Within r²SCAN, the (110) surface of cubic LuRbFr2F6 in Fm-3m, #225 (10.2 Å film) is found to have a surface formation energy of 0.29 J/m2.
A Ti substitutional on Hf (Ti_Hf) in monoclinic Pd4Pt3Hf in C2/m, #12 (1 in 4) was studied in r²SCAN, where its lattice constant a equals 16.16 Å, its cell parameter along the b axis equals 4.002 Å, its cell parameter along the c axis equals 3.929 Å, its average of the 12 shortest interatomic distances from the doping site equals 2.755 Å and its ΔV/V (per-atom volumes) equals -0.868 %.